Calculated properties

YTiO (No. 129) | TM | heat of formation: -1.99 eV atom⁻¹
BaIr₂Ni (No. 160) | MACE-MPA-0 (machine-learned potential) | single-crystal elastic constant C44: 9.90 GPa | Poisson's ratio (Voigt–Reuss–Hill average): 0.342
Al₄AsS₃ (No. 139) | SCAN+rVV10 | mean atomic volume: 17.1 Å^3/atom
Sr₂PI (No. 164) | TPSS | calculated smallest direct gap: 1.612 eV